{"formula": "Sr₂MgAl₇", "sg": "P-4m2", "xc": "MACE-MPA-0 (machine-learned potential)", "Voigt–Reuss–Hill shear modulus [GPa]": 29.31, "E_Hill [GPa]": 73.78, "elastic stiffness constant C11 [GPa]": 83.02, "elastic stiffness constant C12 [GPa]": 27.40, "elastic stiffness constant C13 [GPa]": 36.38, "elastic stiffness constant C33 [GPa]": 94.74}
{"formula": "SrPbZnSb₂", "sg": "Cmc2₁", "xc": "PET-MAD-S 1.6 (machine-learned potential)", "Voigt–Reuss–Hill shear modulus [GPa]": 18.44, "E_Hill [GPa]": 47.15, "Poisson's ratio (Voigt–Reuss–Hill average)": 0.279, "longitudinal sound speed in the polycrystalline material [km/s]": 3.026, "transverse sound velocity vt of the polycrystalline aggregate [km/s]": 1.677, "Debye temperature (elastic) [K]": 177.8}
{"formula": "FePd3Ni4", "sg": "I4/mmm", "xc": "EAM (force field)", "Voigt–Reuss–Hill shear modulus [GPa]": 48.19, "E_Hill [GPa]": 130.5, "elastic stiffness constant C11 [GPa]": 184.8, "elastic stiffness constant C12 [GPa]": 127.8, "elastic stiffness constant C13 [GPa]": 135.3, "elastic stiffness constant C33 [GPa]": 177.4}
{"formula": "Sc₆In₂BN", "sg": "P4/mmm", "xc": "SevenNet-0 (machine-learned potential)", "Voigt–Reuss–Hill shear modulus [GPa]": 25.87, "E_Hill [GPa]": 70.21, "elastic stiffness constant C11 [GPa]": 147.6, "elastic stiffness constant C12 [GPa]": 38.35, "elastic stiffness constant C13 [GPa]": 53.99, "elastic stiffness constant C33 [GPa]": 149.1}
{"formula": "BaSrScFeO₆", "sg": "F-43m", "case": "at the lattice parameters of BaSrScTiO₆", "xc": "DFT (r2SCAN)", "Voigt–Reuss–Hill shear modulus [GPa]": 73.38, "E_Hill [GPa]": 181.9, "elastic stiffness constant C11 [GPa]": 207.3, "elastic stiffness constant C12 [GPa]": 70.85, "elastic stiffness constant C44 [GPa]": 77.02, "largest local spin magnetic moment μ_spin [Bohr magnetons]": 2.530}
{"formula": "CaInBr₃", "sg": "R3m", "case": "at the lattice parameters of CaInCl₃", "xc": "DFT (r2SCAN)", "Voigt–Reuss–Hill shear modulus [GPa]": 10.94, "E_Hill [GPa]": 29.92, "elastic stiffness constant C11 [GPa]": 53.93, "elastic stiffness constant C12 [GPa]": 28.12, "elastic stiffness constant C13 [GPa]": 33.35}
{"formula": "Mn2Au4Ni3", "sg": "C2/m", "xc": "PET-OMat-S (machine-learned potential)", "Voigt–Reuss–Hill shear modulus [GPa]": 46.38, "E_Hill [GPa]": 125.0, "Poisson's ratio (Voigt–Reuss–Hill average)": 0.347, "longitudinal sound speed in the polycrystalline material [km/s]": 3.826, "transverse sound velocity vt of the polycrystalline aggregate [km/s]": 1.851, "Debye temperature (elastic) [K]": 253.2}
{"formula": "Ru₆PtPd", "sg": "Fm-3m", "xc": "PET-OMat-S (machine-learned potential)", "Voigt–Reuss–Hill shear modulus [GPa]": 166.8, "E_Hill [GPa]": 416.0, "elastic stiffness constant C11 [GPa]": 437.6, "elastic stiffness constant C12 [GPa]": 192.0, "elastic stiffness constant C44 [GPa]": 204.8, "Poisson's ratio (Voigt–Reuss–Hill average)": 0.247}
{"formula": "BaBiSbO6", "sg": "P312", "xc": "DFT (PBEsol)", "Voigt–Reuss–Hill shear modulus [GPa]": 35.23, "E_Hill [GPa]": 92.68, "elastic stiffness constant C11 [GPa]": 177.2, "elastic stiffness constant C12 [GPa]": 92.45, "elastic stiffness constant C13 [GPa]": 47.52}
{"formula": "In4AlPAs4", "sg": "Imm2", "xc": "SevenNet-0 (machine-learned potential)", "Voigt–Reuss–Hill shear modulus [GPa]": 21.64, "E_Hill [GPa]": 56.71, "Poisson's ratio (Voigt–Reuss–Hill average)": 0.310, "Vickers hardness HV from an empirical formula [GPa]": 3.268, "longitudinal sound speed in the polycrystalline material [km/s]": 3.994, "transverse sound velocity vt of the polycrystalline aggregate [km/s]": 2.095}
{"formula": "Lu₂NbVO₈", "sg": "I-4m2", "xc": "MACE-MPA-0 (machine-learned potential)", "Voigt–Reuss–Hill shear modulus [GPa]": 39.74, "E_Hill [GPa]": 109.2, "elastic stiffness constant C11 [GPa]": 247.7, "elastic stiffness constant C12 [GPa]": 84.64, "elastic stiffness constant C13 [GPa]": 92.13, "elastic stiffness constant C33 [GPa]": 274.6}
{"formula": "CsTaCl₆ (cesium hexachlorotantalate)", "sg": "F-43m", "xc": "PET-OMat-S (machine-learned potential)", "Voigt–Reuss–Hill shear modulus [GPa]": 1.21, "E_Hill [GPa]": 3.34, "elastic stiffness constant C11 [GPa]": 5.34, "elastic stiffness constant C12 [GPa]": 3.93, "elastic stiffness constant C44 [GPa]": 1.74, "Poisson's ratio (Voigt–Reuss–Hill average)": 0.373}
{"formula": "CdTiWO₆", "sg": "P-31c", "xc": "PET-MAD-S 1.6 (machine-learned potential)", "Voigt–Reuss–Hill shear modulus [GPa]": 53.47, "E_Hill [GPa]": 141.5, "elastic stiffness constant C11 [GPa]": 290.2, "elastic stiffness constant C12 [GPa]": 152.1, "elastic stiffness constant C13 [GPa]": 79.40, "elastic stiffness constant C33 [GPa]": 133.5}
{"formula": "TlRhSe₂", "sg": "R-3m", "case": "at the lattice parameters of KRhSe₂", "xc": "PET-OMat-S (machine-learned potential)", "Voigt–Reuss–Hill shear modulus [GPa]": 22.19, "E_Hill [GPa]": 56.85, "elastic stiffness constant C11 [GPa]": 100.2, "elastic stiffness constant C12 [GPa]": 27.65, "elastic stiffness constant C13 [GPa]": 31.11, "elastic stiffness constant C33 [GPa]": 42.38}
{"formula": "Cr₂Co₂C", "sg": "R-3m", "xc": "MACE-MPA-0 (machine-learned potential)", "Voigt–Reuss–Hill shear modulus [GPa]": 91.60, "E_Hill [GPa]": 240.5, "elastic stiffness constant C11 [GPa]": 335.8, "elastic stiffness constant C12 [GPa]": 135.0, "elastic stiffness constant C13 [GPa]": 147.1, "elastic stiffness constant C33 [GPa]": 404.8}
{"formula": "MgSn₂P₂", "sg": "Cmc2₁", "xc": "PET-MAD-S 1.6 (machine-learned potential)", "Voigt–Reuss–Hill shear modulus [GPa]": 18.73, "E_Hill [GPa]": 46.86, "Poisson's ratio (Voigt–Reuss–Hill average)": 0.251, "longitudinal sound speed in the polycrystalline material [km/s]": 3.625, "transverse sound velocity vt of the polycrystalline aggregate [km/s]": 2.091, "Debye temperature (elastic) [K]": 236.1}